DFT results

Task: estimate the DFT (PBEsol) result for AgEuFTe (space group P4/nmm, #129) (uniaxial strain ∥ [110]: +1.5%).
Answer: magnetic moment per atom 1.75 μB/atom

Task: estimate the TM result for LaO8RuSr3Zn (space group Amm2, #38).
Answer: magnetic moment per atom 0.21 μB/atom

As measured, unstrained Co (close-packed cubic, Fm-3m) has a saturation moment per atom of 1.7 μB.
Q: What does DFT (PBEsol) give for fcc Co (uniaxial strain ∥ [001]: -1%)?
A: The magnetic moment per atom is 1.64 μB/atom.

Task: estimate the r2SCAN meta-GGA result for MnCo2Pb (space group Fm-3m) (+0.75% uniaxial strain along [001]).
Answer: magnetic moment per atom 1.39 μB/atom